Calculated properties

When H_i in rutile GeO2 (charge state +1) is calculated with DFT (PBEsol), the nearest-neighbor H–O distance is 1.02 angstrom, the H–O stretching force constant for the nearest O atom is 30.8 eV/Å², the interatomic distance r_H–O (2nd nearest O) is 1.87 angstrom, the H–O stretching force constant for the 2nd nearest O atom is -2.4 eV/Å², the H–O distance (3rd to 4th nearest O atoms) is 2.15 angstrom and the k_stretch(H–O) for the 3rd–4th nearest O is -0.5 eV/Å².